First-principles data

Q: What does r²SCAN give for a Zn atom (bonded to 4 O; 3.58 Å from the defect) at an O vacancy (charge 0; the missing O was bonded to 3 Ga; nearest metals Ga at 1.5 Å, Ga at 1.9 Å, Ga at 2.1 Å, Zn at 3.2 Å and Zn at 3.6 Å) in amorphous Ga-Zn oxide (Ga:Zn = 1:1) (remark: not checked against measurements; a learned potential made the glass; includes a lasting rearrangement of the glass; with the core hole its sign may differ)?
A: The initial-state Zn 1s binding-energy shift (relative to its element's mean in the defect-free film) is -0.15 eV and the initial-state Zn 1s binding-energy shift (relative to the same atom without the defect) is -0.04 eV.

Task: estimate the r²SCAN result for a Zn atom (bonded to 5 O; 3.92 Å from the defect) at an O vacancy (charge +2; the missing O was bonded to 2 In and 1 Zn; nearest metals Zn at 2.2 Å, In at 2.6 Å, In at 2.6 Å, Zn at 2.9 Å and In at 3.1 Å) in amorphous In-Ga-Zn-O (In:Ga:Zn = 3:1:2) (remark: not checked against measurements; a learned potential made the glass; without the cell's charged background, about 0.2 eV higher per unit of positive charge; with the core hole its sign may differ).
Answer: initial-state Zn 1s binding-energy shift (relative to its element's mean in the defect-free film) -0.20 eV and initial-state Zn 1s binding-energy shift (relative to the same atom without the defect) 0.22 eV

Task: estimate the r²SCAN result for a Zn atom (bonded to 4 O; 2.86 Å from the defect) at an O vacancy holding two H (charge +2; as one H on metal and a hydroxyl; the missing O was bonded to 3 Ga; nearest metals Ga at 1.5 Å, Zn at 2.9 Å, Ga at 3.0 Å, Ga at 3.0 Å and Ga at 3.0 Å) in amorphous In-Ga-Zn-O (In:Ga:Zn = 1:4:1) (remark: not checked against measurements; a learned potential made the glass; includes a lasting rearrangement of the glass; without the cell's charged background, about 0.2 eV higher per unit of positive charge; with the core hole its sign may differ).
Answer: initial-state Zn 1s binding-energy shift (relative to its element's mean in the defect-free film) 0.01 eV and initial-state Zn 1s binding-energy shift (relative to the same atom without the defect) 0.06 eV

Q: What does r²SCAN give for a Zn atom (bonded to 4 O; to 5 O without the defect; 3.45 Å from the defect) at an O vacancy with one H 2.5 Å away (charge -1; as H on metal; the missing O was bonded to 2 In and 2 Zn; the metals nearest to the vacant site are In at 1.6 Å, In at 1.9 Å, In at 2.5 Å, Zn at 2.5 Å and Zn at 2.8 Å) in amorphous In-Ga-Zn-O (In:Ga:Zn = 5:1:6) (remark: not checked against measurements; a learned potential made the glass; it may ionize in a larger cell; metals trap two of the electrons, and in HSE06 such forms are almost never as stable as charge +1; includes a lasting rearrangement of the glass; without the cell's charged background, about 0.2 eV higher per unit of positive charge; with the core hole its sign may differ)?
A: The initial-state Zn 1s binding-energy shift (relative to its element's mean in the defect-free film) is -0.12 eV and the initial-state Zn 1s binding-energy shift (relative to the same atom without the defect) is 0.14 eV.

Task: estimate the r²SCAN result for a Zn atom (bonded to 4 O; 3.90 Å from the defect) at interstitial H (charge -1; as H on metal; nearest metals Zn at 1.7 Å, Zn at 1.7 Å, Zn at 2.9 Å, Zn at 3.1 Å and Zn at 3.2 Å) in amorphous In-Zn-O with In:Zn = 1:5 (remark: not checked against measurements; a learned potential made the glass; usually not the lowest form at this charge; without the cell's charged background, about 0.2 eV higher per unit of positive charge; with the core hole its sign may differ).
Answer: initial-state Zn 1s binding-energy shift (relative to its element's mean in the defect-free film) 0.01 eV and initial-state Zn 1s binding-energy shift (relative to the same atom without the defect) -0.04 eV

Task: estimate the r²SCAN result for a Zn atom (bonded to 6 O; to 5 O without the defect; 3.15 Å from the defect) at an O vacancy with one H 3.6 Å away (charge -1; as H on metal; the missing O was bonded to 2 In and 1 Zn; the metals nearest to the vacant site are In at 1.6 Å, In at 2.1 Å, In at 2.2 Å, Zn at 2.6 Å and Zn at 3.1 Å) in amorphous In-Ga-Zn oxide (In:Ga:Zn = 3:1:1) (remark: not checked against measurements; a learned potential made the glass; it may ionize in a larger cell; metals trap two of the electrons, and in HSE06 such forms are almost never as stable as charge +1; without the cell's charged background, about 0.2 eV higher per unit of positive charge; with the core hole its sign may differ).
Answer: initial-state Zn 1s binding-energy shift (relative to its element's mean in the defect-free film) -0.23 eV and initial-state Zn 1s binding-energy shift (relative to the same atom without the defect) -0.02 eV

Task: estimate the r²SCAN result for a Zn atom (bonded to 5 O; 3.94 Å from the defect) at an O vacancy holding one H (charge -1; as H on metal; the missing O was bonded to 2 Ga and 1 Zn; nearest metals Ga at 1.6 Å, Zn at 1.7 Å, Ga at 1.9 Å, Ga at 2.9 Å and Zn at 3.4 Å) in amorphous In-Ga-Zn-O (In:Ga:Zn = 1:3:2) (remark: not checked against measurements; a learned potential made the glass; it may ionize in a larger cell; metals trap two of the electrons, and in HSE06 such forms are almost never as stable as charge +1; without the cell's charged background, about 0.2 eV higher per unit of positive charge; with the core hole its sign may differ).
Answer: initial-state Zn 1s binding-energy shift (relative to its element's mean in the defect-free film) -0.18 eV and initial-state Zn 1s binding-energy shift (relative to the same atom without the defect) -0.12 eV

Q: What does r²SCAN give for a Zn atom (bonded to 3 O; to 4 O without the defect; 1.55 Å from the defect) at an O vacancy with one H 3.6 Å away (charge -1; as H on metal; the missing O was bonded to 4 Zn; the metals nearest to the vacant site are Zn at 1.6 Å, In at 1.6 Å, Zn at 1.9 Å, Zn at 3.3 Å and Zn at 3.5 Å) in amorphous In-Ga-Zn-O (In:Ga:Zn = 1:3:6) (remark: not checked against measurements; a learned potential made the glass; metals trap two of the electrons, and in HSE06 such forms are almost never as stable as charge +1; without the cell's charged background, about 0.2 eV higher per unit of positive charge; with the core hole its sign may differ)?
A: The initial-state Zn 1s binding-energy shift (relative to its element's mean in the defect-free film) is 0.71 eV and the initial-state Zn 1s binding-energy shift (relative to the same atom without the defect) is 0.99 eV.

Task: estimate the r²SCAN result for a Zn atom (with a share of the trapped electrons; neighbours O at 1.92, 2.03 and 2.25 Å; nearest metal Ga at 2.37 Å; 2.36 Å from the defect) at interstitial H (charge -1; as a hydroxyl; nearest metals Zn at 2.3 Å, Zn at 2.4 Å, Zn at 2.4 Å, Zn at 2.7 Å and Ga at 2.9 Å) in amorphous Ga-Zn-O with Ga:Zn = 1:2 (remark: not checked against measurements; a learned potential made the glass; it may ionize in a larger cell; metals trap two of the electrons, and in HSE06 such forms are almost never as stable as charge +1; includes a lasting rearrangement of the glass; without the cell's charged background, about 0.2 eV higher per unit of positive charge; with the core hole its sign may differ).
Answer: initial-state Zn 1s binding-energy shift (relative to its element's mean in the defect-free film) 0.53 eV and initial-state Zn 1s binding-energy shift (relative to the same atom without the defect) 0.03 eV

Task: estimate the r²SCAN result for a Zn atom (bonded to 4 O; 3.51 Å from the defect) at an O vacancy (charge 0; the missing O was bonded to 2 In and 2 Zn; nearest metals Zn at 2.1 Å, Zn at 2.2 Å, In at 2.3 Å, In at 2.6 Å and Zn at 3.3 Å) in amorphous In-Zn-O with In:Zn = 1:2 (remark: not checked against measurements; a learned potential made the glass; with the core hole its sign may differ).
Answer: initial-state Zn 1s binding-energy shift (relative to its element's mean in the defect-free film) -0.11 eV and initial-state Zn 1s binding-energy shift (relative to the same atom without the defect) -0.01 eV

Task: estimate the r²SCAN result for a Zn atom (bonded to 5 O; 2.80 Å from the defect) at an O vacancy with one H 2.1 Å away (charge -1; as H on metal; the missing O was bonded to 1 Ga and 2 Zn; the metals nearest to the vacant site are Ga at 1.4 Å, Zn at 1.7 Å, Zn at 1.7 Å, Zn at 2.9 Å and Ga at 3.2 Å) in amorphous Ga-Zn-O with Ga:Zn = 1:5 (remark: not checked against measurements; a learned potential made the glass; metals trap two of the electrons, and in HSE06 such forms are almost never as stable as charge +1; without the cell's charged background, about 0.2 eV higher per unit of positive charge; with the core hole its sign may differ).
Answer: initial-state Zn 1s binding-energy shift (relative to its element's mean in the defect-free film) -0.42 eV and initial-state Zn 1s binding-energy shift (relative to the same atom without the defect) 0.03 eV

Task: estimate the r²SCAN result for a Zn atom (bonded to 4 O; 3.63 Å from the defect) at interstitial H (charge -1; as a hydroxyl; nearest metals Zn at 2.5 Å, In at 2.8 Å, In at 3.0 Å, In at 3.1 Å and Zn at 3.2 Å) in amorphous In-Ga-Zn-O (In:Ga:Zn = 2:1:2) (remark: not checked against measurements; a learned potential made the glass; metals trap two of the electrons, and in HSE06 such forms are almost never as stable as charge +1; without the cell's charged background, about 0.2 eV higher per unit of positive charge; with the core hole its sign may differ).
Answer: initial-state Zn 1s binding-energy shift (relative to its element's mean in the defect-free film) -0.08 eV and initial-state Zn 1s binding-energy shift (relative to the same atom without the defect) -0.05 eV

Task: estimate the r²SCAN result for a Zn atom (bonded to 4 O; 3.53 Å from the defect) at an O vacancy holding one H (charge +1; as H on metal; the missing O was bonded to 1 In and 3 Zn; nearest metals Zn at 2.0 Å, Zn at 2.1 Å, In at 2.4 Å, Zn at 2.8 Å and Zn at 3.4 Å) in amorphous In-Zn oxide (In:Zn = 1:3) (remark: not checked against measurements; a learned potential made the glass; without the cell's charged background, about 0.2 eV higher per unit of positive charge; with the core hole its sign may differ).
Answer: initial-state Zn 1s binding-energy shift (relative to its element's mean in the defect-free film) -0.17 eV and initial-state Zn 1s binding-energy shift (relative to the same atom without the defect) 0.14 eV

Task: estimate the r²SCAN result for a Zn atom (bonded to 3 O; to 4 O without the defect; 2.44 Å from the defect) at an O vacancy holding one H (charge +1; as H on metal; the missing O was bonded to 2 Ga and 1 Zn; nearest metals Ga at 2.1 Å, Zn at 2.4 Å, Ga at 2.5 Å, Ga at 2.6 Å and Zn at 3.2 Å) in amorphous Ga-Zn-O with Ga:Zn = 2:1 (remark: not checked against measurements; a learned potential made the glass; without the cell's charged background, about 0.2 eV higher per unit of positive charge; with the core hole its sign may differ).
Answer: initial-state Zn 1s binding-energy shift (relative to its element's mean in the defect-free film) 1.02 eV and initial-state Zn 1s binding-energy shift (relative to the same atom without the defect) 1.13 eV

Q: What does r²SCAN give for a Zn atom (bonded to 4 O; to 5 O without the defect; 3.73 Å from the defect) at interstitial H (charge +1; as a hydroxyl; nearest metals Ga at 2.5 Å, Ga at 2.5 Å, Ga at 2.8 Å, Zn at 3.1 Å and Zn at 3.3 Å) in amorphous Ga-Zn-O with Ga:Zn = 5:1 (remark: not checked against measurements; a learned potential made the glass; without the cell's charged background, about 0.2 eV higher per unit of positive charge; with the core hole its sign may differ)?
A: The initial-state Zn 1s binding-energy shift (relative to its element's mean in the defect-free film) is 0.15 eV and the initial-state Zn 1s binding-energy shift (relative to the same atom without the defect) is 0.24 eV.

Task: estimate the r²SCAN result for a Zn atom (bonded to 4 O; 3.45 Å from the defect) at interstitial H (charge -1; as a hydroxyl; nearest metals In at 2.2 Å, Zn at 2.3 Å, Zn at 2.3 Å, Zn at 2.5 Å and Zn at 2.8 Å) in amorphous In-Zn oxide (In:Zn = 1:1) (remark: not checked against measurements; a learned potential made the glass; it may ionize in a larger cell; metals trap two of the electrons, and in HSE06 such forms are almost never as stable as charge +1; without the cell's charged background, about 0.2 eV higher per unit of positive charge; with the core hole its sign may differ).
Answer: initial-state Zn 1s binding-energy shift (relative to its element's mean in the defect-free film) 0.13 eV and initial-state Zn 1s binding-energy shift (relative to the same atom without the defect) 0.04 eV